Simulation summary

[HSE06] U2SbO2 [I4/mmm]: theoretical bandgap E_g for a single spin orientation = 1.18 eV
[HSE06] MnAgSe2 [P-3m1]: theoretical bandgap E_g for a single spin orientation = 2.30 eV